Calculated properties

AlBeLi2NaS4 in #4, no spin
functional: r2SCANh
calculated band gap: 5.07 eV

BiTlTe2 in #166
functional: HSE06
calculated band gap: 0.68 eV

Nb3Ni4Sb4 in P-43m
functional: PBE
calculated band gap: 0.00 eV

TiCd3O5 in #156
functional: HSE06
calculated band gap: 1.60 eV

AuNiLi2O4 in #139
functional: r2SCAN+U
calculated band gap: 0.00 eV

ReGd2O5 in #85
functional: r2SCAN
calculated band gap: 1.15 eV

AlPt4Si in #123
functional: r2SCAN
calculated band gap: 0.00 eV

LuSbO3 in #148
functional: PBE
calculated band gap: 3.32 eV

ZnCu2SrO4 in #107
functional: HSE06
calculated band gap: 1.99 eV

TaRbF6 in #225
functional: r2SCAN0
calculated band gap: 10.18 eV

AlFeZn3O6 in #160
functional: r2SCAN+U
calculated band gap: 2.00 eV

Sn2KCsO3 in #166
functional: PBE
calculated band gap: 1.30 eV